DFT results

[r2SCAN] TiNbCAs (space group P-3m1), neutral C-on-Ti antisite, 32-atom cell, from the pure elements: formation energy = 7.45 eV
[PET-MAD-S 1.6 (machine-learned potential)] Zr6SnBi2 (space group P31m), neutral Zr vacancy (4-fold site), 27-atom cell, from the pure elements: formation energy = 1.13 eV
[PBEsol] In3Al2NP4 (space group Cm), neutral In vacancy (next to 4 P), 30-atom cell, from the pure elements: formation energy = 3.67 eV
[PBEsol] Sc5Se8 (space group C2/m), neutral antisite Se on the Sc sublattice (Se_Sc) (site 2 of 3), Se-rich environment, 26 atoms per supercell: formation energy = 0.35 eV
[HSE06] LaNi2O4 (space group I4_1/a), neutral La vacancy (V_La), 28-atom cell, μ_i = μ_i(pure element) (remark: doubtful: it includes the strain energy of another functional's geometry): formation energy = 10.45 eV
[optB86b-vdW] LaTaN2O (space group Pmc2_1), neutral N vacancy (V_N) (4-fold site), 40-atom cell, μ_i = μ_i(pure element) (remark: doubtful: it includes the strain energy of another functional's geometry): formation energy = 3.01 eV
[r2SCAN] NaCaIrH6 (space group F-43m), neutral Ir-on-Na antisite, 72-atom cell, from the pure elements: formation energy = 4.79 eV
[SCAN] Ni2ZnAl2 (space group P-3m1), neutral Ni vacancy (V_Ni), 30-atom cell, μ_i = μ_i(pure element) (remark: doubtful: it includes the strain energy of another functional's geometry): formation energy = 1.64 eV
[PBEsol] ordered Si3.5Ge1.5C2 (space group P1), neutral Si vacancy (V_Si) (site 6 of 7), 28-atom cell, μ_i = μ_i(pure element) (remark: doubtful: the cell, or its vacuum, may be too small for this result): formation energy = 4.23 eV
[PBEsol] Ti3Ta3C4Si2 (space group P-3m1), neutral antisite Ti on the Ta sublattice (Ti_Ta) (3-fold site), 48-atom cell, μ_i = μ_i(pure element): formation energy = -0.69 eV
[BEEF-vdW] MgLa2Cu3Zn4 (space group P-4m2), neutral Cu-on-Zn antisite (site 1 of 3), 40-atom cell, from the pure elements (remark: doubtful: it includes the strain energy of another functional's geometry): formation energy = 0.23 eV
[r2SCAN] Ra2AsI (space group R-3m), neutral I interstitial, 28-atom cell, from the pure elements: formation energy = -0.33 eV
[r²SCAN+SOC] ZrNbMoN3 (space group P-3m1), neutral H in an interstitial position (H_i), 48-atom cell, μ_i = μ_i(pure element) (remark: doubtful: it includes the strain energy of another functional's geometry): formation energy = 0.38 eV
[PBEsol+D3(BJ)] In2Al2N3P (space group Pm), neutral In vacancy (next to 2 N and 2 P), under -2.4% of biaxial strain in the (001) plane (on the ordered crystal's own axes), 32-atom cell, from the pure elements (remark: doubtful: it includes the strain energy of another functional's geometry): formation energy = -0.74 eV
[vdW-DF3-opt2] HfNi2Si3 (space group C2/m), neutral C interstitial, 48-atom cell, from the pure elements (remark: doubtful: it includes the strain energy of another functional's geometry): formation energy = 2.13 eV
[r2SCAN] PdSnS (space group P2_13), neutral antisite S on the Pd sublattice (S_Pd), 24-atom cell, μ_i = μ_i(pure element): formation energy = 1.06 eV
[r2SCAN] YScRuAg (space group P4mm), neutral Y interstitial, 32-atom cell, from the pure elements: formation energy = 4.74 eV
[SevenNet-l3i5 (machine-learned potential)] SrPdRhGe2 (space group P4/nmm), neutral Sr vacancy, 30-atom cell, from the pure elements: formation energy = 2.83 eV
[SevenNet-0+D3(BJ) (machine-learned potential)] Li5NBr2 (space group Immm), neutral antisite N on the Br sublattice (N_Br), 40-atom cell, μ_i = μ_i(pure element): formation energy = 3.84 eV
[AM05] NbRhAu (space group I4mm), neutral antisite Rh on the Au sublattice (Rh_Au), 27-atom cell, μ_i = μ_i(pure element) (remark: doubtful: it includes the strain energy of another functional's geometry): formation energy = -0.14 eV
[SCAN+rVV10] Mg2Cd5Se2Te5 (space group Cm), neutral Se vacancy (V_Se) (next to 1 Cd and 3 Mg), 42-atom cell, μ_i = μ_i(pure element) (remark: doubtful: it includes the strain energy of another functional's geometry): formation energy = 3.79 eV
[PBEsol] RhPtPdSn (space group Pmmm), neutral antisite Pt on the Sn sublattice (Pt_Sn), 32-atom cell, μ_i = μ_i(pure element): formation energy = 2.19 eV
[PET-OMat-S (machine-learned potential)] KAgCdS2 (space group P2/c), neutral Cd vacancy (V_Cd), 30-atom cell, μ_i = μ_i(pure element): formation energy = 2.47 eV
[optPBE-vdW] Sr2Cu4AlGe3 (space group P-4m2), neutral Cu vacancy (V_Cu) (site 2 of 3), 30-atom cell, μ_i = μ_i(pure element) (remark: doubtful: it includes the strain energy of another functional's geometry): formation energy = 0.95 eV
[PET-OMat-S (machine-learned potential)] Ca3Ir4Ge4 (space group I-43m), neutral B interstitial, 33-atom cell, from the pure elements: formation energy = 1.05 eV
[r2SCAN] Pb4CdS5 (space group Immm), neutral antisite Pb on the S sublattice (Pb_S) (site 1 of 3), 30-atom cell, μ_i = μ_i(pure element): formation energy = 3.60 eV
[r2SCAN] ordered Hg0.625Zn0.375Te (space group P1), neutral Te vacancy (V_Te) (site 4 of 8), 32-atom cell, μ_i = μ_i(pure element): formation energy = 1.42 eV
[r2SCAN] La3ScSn12 (space group P4/mmm), neutral N interstitial, 32-atom cell, from the pure elements: formation energy = 0.22 eV
[PET-MAD-S 1.6 (machine-learned potential)] LaZrGe (space group P4/nmm), neutral Zr vacancy (V_Zr), 24-atom cell, μ_i = μ_i(pure element): formation energy = 1.79 eV
[r²SCAN+D3(BJ)] Ba6Sr2Pd (space group Fm-3m), neutral Sr vacancy, 36-atom cell, from the pure elements (remark: doubtful: it includes the strain energy of another functional's geometry): formation energy = 0.31 eV
[LDA] Y4In2O (space group I4/mmm), neutral Y-on-In antisite, 35-atom cell, from the pure elements (remark: doubtful: it includes the strain energy of another functional's geometry): formation energy = 2.81 eV
[PET-OMat-S (machine-learned potential)] MgRh4NiIn2 (space group P4/mmm), neutral Rh vacancy, 32-atom cell, from the pure elements: formation energy = 0.84 eV